Computed values

Crystal, Symmetry, System, Theory, Result
V2AlC MAX phase, P63/mmc, spin-orbit: if heavy, "phonons alone in r2SCAN, at 300 K", "phonon-limited electrical resistivity at 300 K (r2SCAN, including any spin-orbit correction) 18.59 μΩ-cm; electron MFP at 300 K (r²SCAN, incl. SOC correction if any) 7.0 nm"
tetragonal BaRhSiH, P4/nmm, spin-orbit: if heavy, "phonons alone in r2SCAN, at 300 K", "phonon-limited electrical resistivity at 300 K (r2SCAN, including any spin-orbit correction) 57.54 μΩ-cm; electron MFP at 300 K (r²SCAN, incl. SOC correction if any) 9.0 nm"
D022 TaNi3, I4/mmm, spin-orbit: if heavy, "the Boltzmann equation for a metal (on r2SCAN's electron-phonon coupling, with PBEsol's spin-orbit correction)", "phonon-limited electrical resistivity at 300 K (r2SCAN, including any spin-orbit correction) 9.87 μΩ-cm; ρ_ph(300 K) along the best-conducting direction (r2SCAN, SOC-corrected where applicable) 9.05 μΩ-cm; ρ_max/ρ_min over directions (r2SCAN, SOC-corrected where applicable) 1.33; electron MFP at 300 K (r²SCAN, incl. SOC correction if any) 14.3 nm; Drude relaxation time at 300 K (r2SCAN, with any spin-orbit correction) 26.8 fs; r2SCAN resistivity of a square wire of width 8 nm at 300 K, including any spin-orbit correction 19.8 μΩ-cm"
tetragonal NiRuAl2, P4/mmm, spin-orbit: if heavy, "phonons alone in r2SCAN, at 300 K", "phonon-limited electrical resistivity at 300 K (r2SCAN, including any spin-orbit correction) 4.05 μΩ-cm; electron MFP at 300 K (r²SCAN, incl. SOC correction if any) 46.6 nm"
rhombohedral HfZr2B6, R-3m, spin-orbit: if heavy, "the Boltzmann equation for a metal (on r2SCAN's electron-phonon coupling, with PBEsol's spin-orbit correction)", "phonon-limited electrical resistivity at 300 K (r2SCAN, including any spin-orbit correction) 5.43 μΩ-cm; ρ_ph(300 K) along the best-conducting direction (r2SCAN, SOC-corrected where applicable) 5.09 μΩ-cm; ρ_max/ρ_min over directions (r2SCAN, SOC-corrected where applicable) 1.23; electron MFP at 300 K (r²SCAN, incl. SOC correction if any) 44.8 nm; Drude relaxation time at 300 K (r2SCAN, with any spin-orbit correction) 44.2 fs; r2SCAN resistivity of a square wire of width 8 nm at 300 K, including any spin-orbit correction 28.4 μΩ-cm"
orthorhombic HfTaB2, Amm2, spin-orbit: if heavy, "the Boltzmann equation for a metal (on r2SCAN's electron-phonon coupling, with PBEsol's spin-orbit correction)", "phonon-limited electrical resistivity at 300 K (r2SCAN, including any spin-orbit correction) 12.81 μΩ-cm; ρ_ph(300 K) along the best-conducting direction (r2SCAN, SOC-corrected where applicable) 6.88 μΩ-cm; ρ_max/ρ_min over directions (r2SCAN, SOC-corrected where applicable) 3.59; electron MFP at 300 K (r²SCAN, incl. SOC correction if any) 10.0 nm; Drude relaxation time at 300 K (r2SCAN, with any spin-orbit correction) 15.1 fs; r2SCAN resistivity of a square wire of width 8 nm at 300 K, including any spin-orbit correction 12.8 μΩ-cm"
tetragonal MgTi4N4, I4/mmm, spin-orbit: if heavy, "phonons alone in r2SCAN, at 300 K", "phonon-limited electrical resistivity at 300 K (r2SCAN, including any spin-orbit correction) 27.29 μΩ-cm; electron MFP at 300 K (r²SCAN, incl. SOC correction if any) 3.7 nm"
tetragonal Pt2AgCd, I4/mmm, spin-orbit: if heavy, "the Boltzmann equation for a metal (on r2SCAN's electron-phonon coupling, with PBEsol's spin-orbit correction)", "phonon-limited electrical resistivity at 300 K (r2SCAN, including any spin-orbit correction) 5.78 μΩ-cm; ρ_ph(300 K) along the best-conducting direction (r2SCAN, SOC-corrected where applicable) 5.60 μΩ-cm; ρ_max/ρ_min over directions (r2SCAN, SOC-corrected where applicable) 1.10; electron MFP at 300 K (r²SCAN, incl. SOC correction if any) 19.3 nm; Drude relaxation time at 300 K 20.0 fs; r2SCAN resistivity of a square wire of width 8 nm at 300 K, including any spin-orbit correction 15.8 μΩ-cm"
rhombohedral LiPt4Te4, R-3m, spin-orbit: if heavy, "the Boltzmann equation for a metal (on r2SCAN's electron-phonon coupling, with PBEsol's spin-orbit correction)", "phonon-limited electrical resistivity at 300 K (r2SCAN, including any spin-orbit correction) 20.39 μΩ-cm; phonon contribution to the resistivity at T = 300 K along the best-conducting axis 16.00 μΩ-cm; electrical resistivity anisotropy ratio (max/min) 2.82; electron MFP at 300 K (r²SCAN, incl. SOC correction if any) 8.6 nm; Drude relaxation time at 300 K (r2SCAN, with any spin-orbit correction) 12.0 fs; r2SCAN resistivity of a square wire of width 8 nm at 300 K, including any spin-orbit correction 30.9 μΩ-cm"
tetragonal ordered Hf0.5Zr0.5Al3, P4/mmm, spin-orbit: if heavy, "the Boltzmann equation for a metal (on r2SCAN's electron-phonon coupling, with PBEsol's spin-orbit correction)", "phonon-limited electrical resistivity at 300 K (r2SCAN, including any spin-orbit correction) 10.99 μΩ-cm; ρ_ph(300 K) along the best-conducting direction (r2SCAN, SOC-corrected where applicable) 10.45 μΩ-cm; ρ_max/ρ_min over directions (r2SCAN, SOC-corrected where applicable) 1.17; electron MFP at 300 K (r²SCAN, incl. SOC correction if any) 15.4 nm; Drude relaxation time at 300 K (r2SCAN, with any spin-orbit correction) 19.8 fs; r2SCAN resistivity of a square wire of width 8 nm at 300 K, including any spin-orbit correction 31.2 μΩ-cm"
orthorhombic ZrSi2, Cmcm, spin-orbit: if heavy, "phonons alone in r2SCAN, at 300 K", "phonon-limited electrical resistivity at 300 K (r2SCAN, including any spin-orbit correction) 17.05 μΩ-cm; electron MFP at 300 K (r²SCAN, incl. SOC correction if any) 15.0 nm"
cubic perovskite CaNiH3, -, spin-orbit: if heavy, "phonons alone in r2SCAN, at 300 K", "phonon-limited electrical resistivity at 300 K (r2SCAN, including any spin-orbit correction) 2.64 μΩ-cm; electron MFP at 300 K (r²SCAN, incl. SOC correction if any) 57.9 nm"
orthorhombic Ti3Be2Ge2, Immm, spin-orbit: if heavy, "phonons alone in r2SCAN, at 300 K", "phonon-limited electrical resistivity at 300 K (r2SCAN, including any spin-orbit correction) 27.88 μΩ-cm; electron MFP at 300 K (r²SCAN, incl. SOC correction if any) 6.1 nm"
trigonal KBaCu2Sb2, P-3m1, spin-orbit: if heavy, "the Boltzmann equation for a metal (on r2SCAN's electron-phonon coupling, with PBEsol's spin-orbit correction)", "phonon-limited electrical resistivity at 300 K (r2SCAN, including any spin-orbit correction) 21.75 μΩ-cm; phonon contribution to the resistivity at T = 300 K along the best-conducting axis 14.50 μΩ-cm; electrical resistivity anisotropy ratio (max/min) 1614.03; electron MFP at 300 K (r²SCAN, incl. SOC correction if any) 17.8 nm; Drude relaxation time at 300 K (r2SCAN, with any spin-orbit correction) 21.5 fs; r2SCAN resistivity of a square wire of width 8 nm at 300 K, including any spin-orbit correction 27.5 μΩ-cm"
orthorhombic HfTi2N, Cmmm, spin-orbit: if heavy, "the Boltzmann equation for a metal (on r2SCAN's electron-phonon coupling, with PBEsol's spin-orbit correction)", "phonon-limited electrical resistivity at 300 K (r2SCAN, including any spin-orbit correction) 21.97 μΩ-cm; phonon contribution to the resistivity at T = 300 K along the best-conducting axis 18.42 μΩ-cm; electrical resistivity anisotropy ratio (max/min) 1.70; electron MFP at 300 K (r²SCAN, incl. SOC correction if any) 8.8 nm; Drude relaxation time at 300 K (r2SCAN, with any spin-orbit correction) 17.7 fs; r2SCAN resistivity of a square wire of width 8 nm at 300 K, including any spin-orbit correction 35.1 μΩ-cm"
tetragonal PdAgAu2, P4/mmm, spin-orbit: if heavy, "the Boltzmann equation for a metal (on r2SCAN's electron-phonon coupling, with PBEsol's spin-orbit correction)", "phonon-limited electrical resistivity at 300 K (r2SCAN, including any spin-orbit correction) 2.81 μΩ-cm; ρ_ph(300 K) along the best-conducting direction (r2SCAN, SOC-corrected where applicable) 2.64 μΩ-cm; ρ_max/ρ_min over directions (r2SCAN, SOC-corrected where applicable) 1.23; electron MFP at 300 K (r²SCAN, incl. SOC correction if any) 41.2 nm; Drude relaxation time at 300 K 37.5 fs"
cubic Sc3GaO, Pm-3m, spin-orbit: if heavy, "phonons alone in r2SCAN, at 300 K", "phonon-limited electrical resistivity at 300 K (r2SCAN, including any spin-orbit correction) 32.49 μΩ-cm; electron MFP at 300 K (r²SCAN, incl. SOC correction if any) 4.6 nm"
hexagonal YZr3B8, P6/mmm, spin-orbit: if heavy, "phonons alone in r2SCAN, at 300 K", "phonon-limited electrical resistivity at 300 K (r2SCAN, including any spin-orbit correction) 10.30 μΩ-cm; electron MFP at 300 K (r²SCAN, incl. SOC correction if any) 23.6 nm"
hexagonal HfTiAlN, P63mc, spin-orbit: if heavy, "the Boltzmann equation for a metal (on r2SCAN's electron-phonon coupling, with PBEsol's spin-orbit correction)", "phonon-limited electrical resistivity at 300 K (r2SCAN, including any spin-orbit correction) 20.99 μΩ-cm; ρ_ph(300 K) along the best-conducting direction (r2SCAN, SOC-corrected where applicable) 18.49 μΩ-cm; ρ_max/ρ_min over directions (r2SCAN, SOC-corrected where applicable) 1.56; electron MFP at 300 K (r²SCAN, incl. SOC correction if any) 7.7 nm; Drude relaxation time at 300 K (r2SCAN, with any spin-orbit correction) 15.2 fs; r2SCAN resistivity of a square wire of width 8 nm at 300 K, including any spin-orbit correction 32.2 μΩ-cm"
Rh4Zn2Ga3, I4/mmm, spin-orbit: if heavy, "phonons alone in r2SCAN, at 300 K", "phonon-limited electrical resistivity at 300 K (r2SCAN, including any spin-orbit correction) 9.42 μΩ-cm; electron MFP at 300 K (r²SCAN, incl. SOC correction if any) 27.4 nm"
rhombohedral Li2YZr2N4, R-3m, spin-orbit: if heavy, "phonons alone in r2SCAN, at 300 K", "phonon-limited electrical resistivity at 300 K (r2SCAN, including any spin-orbit correction) 36.30 μΩ-cm; electron MFP at 300 K (r²SCAN, incl. SOC correction if any) 7.7 nm"
orthorhombic Zr3Si4Se, Pmmn, spin-orbit: if heavy, "phonons alone in r2SCAN, at 300 K", "phonon-limited electrical resistivity at 300 K (r2SCAN, including any spin-orbit correction) 38.10 μΩ-cm; electron MFP at 300 K (r²SCAN, incl. SOC correction if any) 8.5 nm"
Sc2InAl5, P4/mmm, spin-orbit: if heavy, "phonons alone in r2SCAN, at 300 K", "phonon-limited electrical resistivity at 300 K (r2SCAN, including any spin-orbit correction) 8.21 μΩ-cm; electron MFP at 300 K (r²SCAN, incl. SOC correction if any) 18.6 nm"
α-ZrSi, Pnma, spin-orbit: if heavy, "phonons alone in r2SCAN, at 300 K", "phonon-limited electrical resistivity at 300 K (r2SCAN, including any spin-orbit correction) 19.72 μΩ-cm; electron MFP at 300 K (r²SCAN, incl. SOC correction if any) 17.1 nm"